Computed values

| crystal | system | functional | remark | shortest of the 3 reacting Mo–F distances at the transition state [Å] | rTS(Mo–F), longest of 3 reacting contacts [Å] | r‡(Mo–Mo) of the reacting pair [Å] |
|---|---|---|---|---|---|---|
| clean Mo(110) | reaction MoF6 → MoF4* + F* + F* at a full inhibitor layer of trimethoxy(propyl)silane (bound by Si(nPr)(OMe)3 → SiC5H13O2* + CH2O* + ½ H2; 2.0 per nm²), surface cell area 1.54 nm² | r²SCAN+rVV10 | the inhibitors move aside, over an unknown barrier | 2.03 | 2.92 | 2.98 |